Simulation summary

| compound | system | functional | remark | result |
|---|---|---|---|---|
| α-cristobalite SiO$_2$(101) surface with 4.9 NH$_2$/nm² | band of the antisymmetric Si-C stretch of CH3 bonded to Si (mixed with the rock of CH3 bonded to Si; symmetric Si-N stretch of NH bonded to two Si; the higher in wavenumber of 2 such; one mode per cell) at the reacting site after the step N-H* + SiMe3(NMe2) → N-SiMe3* + HNMe2, simulation cell of 1.6 nm² | r2SCAN+rVV10 | one of several forms of this termination; the product may have lower forms | mean length of the stretching bonds 1.869 Å; Cartesian force constant between the bond's two atoms (along the bond) 14.8 eV/Å²; share of the named motion in the band 27 % |
| Hf-substituted perovskite SrTiO$_3$ (2 Hf on Ti sites per 8 formula units) | one quasi-random cell, stress-free, space group Cmc21, pseudocubic axes a ≤ b ≤ c, single domain at 0 K and fixed strain | DFT (LDA) | the same calculation in r2SCAN+rVV10 missed its lab check; functionals give different space groups; the cell is polar, so this may be a frozen ferroelectric's response; omits the quantum motion that keeps real SrTiO3 non-polar | permittivity between fields of ±1 MV/cm (along b) 147; polarization induced by 1 MV/cm (along b) 12.89 μC/cm²; energy density stored at 1 MV/cm (along b) 4.60 J/cm³ |
| β-silicon nitride | N-on-Si antisite defect (NSi), charge +2, spin 1/2, about Cs symmetry, nucleus: N with 3 N at 1.33 to 1.35 Å, part of the defect, 2.58 Å from the atom with the most spin | DD-PBE0 on HSE06 geometries | - | isotropic ¹⁴N hyperfine coupling a -0.16 MHz; axial ¹⁴N hyperfine coupling b (A∥ = a + 2b) 0.21 MHz; quadrupole coupling eQVzz/h of ¹⁴N -0.58 MHz; net spin on the atom (in its Voronoi cell) -0.001 electrons |
| bare RuAl(110) | N atom (bonded to 2 Ru and Al of the surface) of adsorbed atomic N, coverage 1.00 per nm² | PBEsol ΔSCF on r2SCAN+rVV10 geometries | not checked against measurements | core-level N 1s binding-energy shift (relative to N bonded to 3 H in gaseous NH3, after adding the adsorbate-free surface's work function) -3.53 eV |
| Ge(100)-(2×1), with one OH and one H on each dimer, and every OH on the same side of the row | band of the bend of OH bonded to Ge (4 modes per cell) at the reacting site before the step O-H* + HfCl4 → O-HfCl3* + HCl, 1.3 nm² cell | DFT (PBEsol) | - | harmonic wavenumber (intensity-weighted mean) 914 cm-1 |
| RhCl(PF3) on I-precovered Rh(111) (4.0 I/nm²) | slab area 1.01 × 10⁻¹⁴ cm² per cell | RPBE//rev-vdW-DF2 | the same calculation in rev-vdW-DF2 missed its lab check on clean surfaces | formation energy (against Rh(s), HCl(g), HF(g), PH3(g) and H2(g)) -1.38 eV; change in adsorption energy from the clean surface (positive if weaker) 0.46 eV |
| oxidation of the Ge–Ge bond in the Ge model cluster GeH$_2$(GeH$_3$)-GeH$_3$ by aqueous Cl$_2$ | 3 extra explicit waters, c(etchant) = 1 mol/L, oxidation in one step | PBE0-D3(BJ)/SMD//B3LYP-D4 | this method missed its lab check; the change with temperature is unreliable; ωB97M-V's barriers for Ge and SiGe are far above those from measured etch rates | log10 of the Eyring rate per bond in s⁻¹ (80 °C, 1 mol/L of etchant) 0.7 |
| surface reaction SiBr$_2$N(CH$_3$)$_2$_ads → N(CH$_3$)$_2$_ads + SiBr$_2$_ads on TaSi$_2$(10$\bar{1}$2), Si termination | - | r2SCAN+rVV10//rev-vdW-DF2 | the same calculation in rev-vdW-DF2 missed its lab check | activation barrier from the adsorbed reactant 0.85 eV |
| near-interface O vacancy with 2 N substituted for 2 O beside it, for amorphous Al$_2$O$_3$ on amorphous InGaZn$_4$O$_7$ | distance from interface 1 into the amorphous Al$_2$O$_3$: 0.2 Å | hybrid DFT (HSE06) | one site in one model; the glass itself may hold the carrier; includes a wider rearrangement of the stack; this method missed its lab check | transition level above valence band of amorphous InGaZn4O7 (+4/+3) 0.79 eV; transition level above valence band of amorphous InGaZn4O7 (+3/+2) 1.61 eV; transition level above valence band of amorphous InGaZn4O7 (+2/0) 1.95 eV |
| aqueous reaction HF + H4O7Si4 (SMILES O[Si]12O[SiH]3O[SiH](O[SiH](O3)O1)O2) → H5FO7Si4 (SMILES O[SiH]1O[SiH]2O[SiH](O1)O[Si](O)(F)O2) | 1 mol dm⁻³ in pure water, undissociated forms, no explicit solvent | r2SCAN-D4/SMD//B3LYP-D4 | checked against only a few measurements; the continuum hydrates HF too weakly | Gibbs energy of reaction at 25 °C -86.2 kJ/mol |
| a-SiO$_2$ between two Ru(0001) contacts (1.1 extra O/nm²) | O atom (bonded to 2 Si at 1.60 to 1.62 Å with an angle of 157°; 3.8 Å into the amorphous SiO2 from the electrode's outer plane) in a stack | r2SCAN ΔSCF | atoms' shifts narrowly missed their lab check; one small model of the interface; the oxide's binding energies are probably too high | core-level O 1s binding energy (from the Fermi level, calibrated to one measured line) 532.13 eV |
| a-InGaZnO$_4$ obtained at a quenching rate of 270 K ps⁻¹ | O atom (neighbours Ga at 1.89 Å (which has 4 O), Ga at 1.97 Å (4 O), In at 2.16 Å (4 O); 2.27 Å from the defect) at an O vacancy (charge +2; the missing O was bonded to 2 In and 1 Ga; nearest metals Ga at 2.1 Å, In at 2.4 Å, In at 2.8 Å, Ga at 3.5 Å and In at 3.8 Å) | HSE06 on r2SCAN geometries | such values missed their lab check; a learned potential made the glass; includes a lasting rearrangement of the glass | quadrupole coupling C_Q of ¹⁷O 3.68 MHz; field-gradient asymmetry η 0.50 |
| OSG (SiCOH) with one methyl group per three Si atoms (modeled as Si$_{30}$C$_{10}$O$_{55}$H$_{30}$) | reaction Si-CH3 + H2O → Si-OH + CH4 of one molecule with one Si-CH3 bond, a single typical 1.83 Å bond between the attacked Si (bound to 3 O, 1 C) and the leaving C (bound to 3 H, 1 Si, angles to the bond 110°, 111°, 111°) | transition-state theory on r2SCAN+rVV10 | not checked against measurements; the glass is a bond-switching model; no tunnelling or back reaction | log10 of the prefactor in s⁻¹ (including the zero-point term, 900 °C) 11.4 |
| the gas-phase reaction ZrCl(OMe)3 → Zr(OMe)3 + Cl | - | a collision-limit estimate on CCSD(T)//PBE0-D3(BJ) | not checked against measurements | log10 of an upper bound on the high-pressure rate constant in s⁻¹ (200 °C) -36.9; log10 of an upper bound on the high-pressure rate constant in s⁻¹ (300 °C) -27.3; log10 of an upper bound on the high-pressure rate constant in s⁻¹ (400 °C) -20.6 |
| aluminum–ligand bond scission Al(N(CH3)2)Cl2* → AlCl2* + N(CH3)2* on Al/Sc-terminated Al3Sc(111) | - | harmonic transition-state theory on rev-vdW-DF2 | this method missed its lab check on barriers | log10 of the forward rate constant in s⁻¹ (200 °C) 5.3; log10 of the forward rate constant in s⁻¹ (300 °C) 6.8; log10 of the forward rate constant in s⁻¹ (400 °C) 7.8; log10 of the backward rate constant in s⁻¹ (300 °C, per site at unit coverages) 8.8; log10 of the reaction probability per collision from the gas (300 °C) 0.0 |
| bare GaAs(110) | In atom (in C2H6In; bonded to 2 C, and to As of the surface) of reacted InMe3 (split into C2H6In (on As) and CH3 (on Ga)), coverage 0.74 per nm² | r2SCAN ΔSCF on r2SCAN+rVV10 geometries | not checked against measurements; other products may be lower | core-level In 3d5/2 binding-energy shift (relative to In bonded to 3 C in gaseous InMe3) -0.75 eV; initial-state part of the In 3d5/2 shift (relative to In bonded to 3 C in gaseous InMe3) 1.40 eV; final-state (screening) part of the In 3d5/2 shift (relative to In bonded to 3 C in gaseous InMe3) -2.15 eV |